{"compound": "tetragonal GeHf2", "space_group": "I4/mcm, #140", "method": "PBEsol", "volume [Å³ per atom]": 19}
{"compound": "orthorhombic As2Mg", "space_group": "Pna21, #33", "method": "r2SCAN", "volume [Å³ per atom]": 27}